Within r2SCAN+rVV10, the PtSe<sub>2</sub>(0001) [P-3m1]/GaN(0001)A [P6<sub>3</sub>mc] interface is found to have a shortest distance across of 1.77 Å and an interface dipole of 0.458 eV.
Within r2SCAN+rVV10 with HSE06 band edges, GeO<sub>2</sub>(10-10) [P3<sub>1</sub>21] contacted by MoO<sub>2</sub>(10-1) [P2<sub>1</sub>/c], fit 2 (remark: this method failed a lab check: a barrier's change between two metals on one substrate) is found to have an electron barrier of 2.22 eV and a hole barrier of 3.21 eV.
Within r2SCAN with HSE06 band edges, the Sb–InGaAs<sub>2</sub>(001) interface (remark: this method failed a lab check: a barrier's change between two contacts on one III–V crystal; this method failed a lab check: a barrier's change between two nitrides or other such compounds on Si or Ge) is found to have an electron barrier of -0.221 eV and a hole barrier of 0.740 eV.
Within r2SCAN+rVV10, Ni(001) on corundum-structured Al<sub>2</sub>O<sub>3</sub>(11−20) is found to have a spacing of 1.62 Å.
Within r2SCAN+rVV10, R-3m TlErS2(0001) on Fm-3m CaF2(111) is found to have a work of separation of 0.186 J/m², a shortest distance across of 3.31 Å and an interface dipole of 0.110 eV.
ZnS(100) [F-43m] contacted by ZrSi(010) [Cmcm] was studied in r2SCAN+rVV10 with HSE06 band edges (remark: this method failed a lab check: a barrier's change between two metals on one substrate), where its electron barrier equals 1.97 eV and its hole barrier equals 1.43 eV.
Within r2SCAN+rVV10 with HSE06 band edges, the LiBr(100) [Fm-3m]/Sm<sub>2</sub>O<sub>2</sub>Se(01-11) [P-3m1] heterojunction (remark: 4f levels left out) is found to have a valence offset (film less substrate) of -1.47 eV and a conduction offset (film less substrate) of 1.69 eV.
Sr<sub>3</sub>Sn<sub>2</sub>O<sub>7</sub>(100) [Cmcm] contacted by Al(110) [Fm-3m], fit 2 was studied in r2SCAN+rVV10 with HSE06 band edges (remark: this method failed a lab check: a barrier's change between two metals on one substrate), where its electron barrier equals -0.209 eV and its hole barrier equals 4.34 eV.
Within r2SCAN+rVV10, P63/mmc Ru(0001) on Pm-3m YZn(110), fit 2 is found to have a work of separation of 3.84 J/m², a shortest distance across of 2.52 Å and a contact potential of 1.30 eV.
the Hf(10-10) [P6<sub>3</sub>/mmc]/PtSi(100) [Pnma] interface, fit 2 was studied in r2SCAN+rVV10, where its work of separation equals 4.44 J/m², its shortest distance across equals 2.61 Å and its contact potential equals -1.07 eV.
Within r2SCAN+rVV10 with HSE06 band edges, the HfO<sub>2</sub>(110) [Fm-3m]/YF<sub>3</sub>(010) [Pnma] heterojunction is found to have a valence offset (film less substrate) of 3.34 eV and a conduction offset (film less substrate) of -1.55 eV.
the SrO(100) [Fm-3m]/Zr<sub>3</sub>GeO<sub>8</sub>(001) [I-42m] heterojunction was studied in r2SCAN+rVV10 with HSE06 band edges, where its valence offset (film less substrate) equals 1.17 eV and its conduction offset (film less substrate) equals 0.233 eV.
a-SiO<sub>2</sub> in contact with 4H-SiC was studied in DFT (r2SCAN) (remark: a learned potential made the glass), where its insulator density equals 2.31 g/cm³ and its insulator's optical permittivity equals 2.18.
Fm-3m KCl(100) on F-43m YNiSb(100) was studied in r2SCAN+rVV10 with HSE06 band edges, where its valence offset (film less substrate) equals -5.71 eV and its conduction offset (film less substrate) equals 0.485 eV.
orthorhombic perovskite SrPbO<sub>3</sub> (partner: Pt(111)) was studied in DFT (r2SCAN), where its work of adhesion to Pt(111) by r2SCAN equals 1.55 J/m², its wetting ratio with Pt(111) by r2SCAN equals 0.45 and its energy of the interface with Pt(111) by r2SCAN equals 1.17 J/m².
Within r2SCAN+rVV10 with HSE06 band edges, the CdF<sub>2</sub>(111) [Fm-3m]/Cs<sub>2</sub>SnCl<sub>6</sub>(111) [Fm-3m] heterojunction is found to have a valence offset (film less substrate) of -1.35 eV and a conduction offset (film less substrate) of -0.0448 eV.
Within DFT (r2SCAN), TlS (space group Fm-3m) (partner: SrTiO3(001), face: (1 0 0)) is found to have a work of adhesion to SrTiO3(001) by r2SCAN of 0.78 J/m².
Within DFT (r2SCAN), the copper magnesium sulfide Cu<sub>2</sub>Mg<sub>11</sub>S<sub>12</sub> (space group P-3m1) is found to have a volume of 17.3 Å³ per atom.
Within r2SCAN+rVV10, the ScRh<sub>3</sub>(110) [Pm-3m]/BeS(110) [F-43m] interface is found to have a shortest distance across of 2.26 Å and an interface dipole of -0.507 eV.
the Li<sub>3</sub>P(10-10) [P6<sub>3</sub>/mmc]/SrCuAs(10-12) [P6<sub>3</sub>/mmc] heterojunction, fit 3 was studied in r2SCAN+rVV10 with HSE06 band edges, where its valence offset (film less substrate) equals -0.988 eV and its conduction offset (film less substrate) equals -0.228 eV.
hexagonal WO<sub>3</sub> (space group P6/mmm) was studied in DFT (r2SCAN), where its shear modulus equals 123 GPa and its Young's modulus equals 304 GPa.
Within r2SCAN+rVV10 with HSE06 band edges, the Sr<sub>2</sub>Sn(100) [Pnma]/SrCaSn(100) [Pnma] heterojunction, fit 2 is found to have a valence offset (film less substrate) of 0.156 eV and a conduction offset (film less substrate) of 0.0648 eV.
Within r2SCAN+rVV10 with HSE06 band edges, Fm-3m Au(111) on Pna21 ZnSiN2(120) (remark: this method failed a lab check: a barrier's change between two metals on one substrate) is found to have an electron barrier of 2.71 eV and a hole barrier of 2.17 eV.
Within r2SCAN+rVV10 with HSE06 band edges, AlPO<sub>4</sub>(10-10) [P3<sub>1</sub>21] contacted by Ta<sub>2</sub>N(10-10) [P-31m] (remark: this method failed a lab check: a barrier's change between two metals on one substrate) is found to have an electron barrier of 0.420 eV and a hole barrier of 7.42 eV.
Within r2SCAN+rVV10, the NaI(100) [Fm-3m]/TlSbTe<sub>2</sub>(10-14) [R-3m] interface is found to have a work of separation of 0.389 J/m², a shortest distance across of 3.19 Å and an interface dipole of -0.147 eV.
Fm-3m Cu(100) on Pm-3m Cu3Au(100), fit 3 was studied in r2SCAN+rVV10, where its work of separation equals 4.20 J/m², its shortest distance across equals 2.49 Å and its contact potential equals -0.0765 eV.
intermetallic Hf<sub>5</sub>Pb<sub>3</sub> (space group P6<sub>3</sub>/mcm) was studied in DFT (r2SCAN), where its net magnetic moment equals 0.00 μB per atom.
Fm-3m Cu(111) on Fm-3m Ag(111) was studied in r2SCAN+rVV10, where its work of separation equals 2.64 J/m², its shortest distance across equals 2.50 Å and its contact potential equals 0.437 eV.
Within r2SCAN+rVV10, the Au(111) [Fm-3m]/ZnRh<sub>2</sub>O<sub>4</sub>(111) [Fd-3m] interface is found to have a shortest distance across of 2.46 Å and an interface dipole of 0.828 eV.
Fm-3m CaSe(100) on Fm-3m Mg2Sn(111) was studied in r2SCAN+rVV10, where its work of separation equals 0.700 J/m², its shortest distance across equals 2.66 Å and its interface dipole equals -0.715 eV.
the MgBr<sub>2</sub>(0001) [P-3m1]/Ag<sub>2</sub>BaS<sub>2</sub>(0001) [P-3m1] heterojunction was studied in r2SCAN+rVV10 with HSE06 band edges, where its valence offset (film less substrate) equals -2.71 eV and its conduction offset (film less substrate) equals 0.762 eV.
Within r2SCAN+rVV10 with HSE06 band edges, SrHfO<sub>3</sub>(001) [Pnma] contacted by Co<sub>2</sub>FeAl(110) [Fm-3m], fit 2 (remark: this method failed a lab check: a barrier's change between two metals on one substrate) is found to have an electron barrier of 1.82 eV and a hole barrier of 3.92 eV.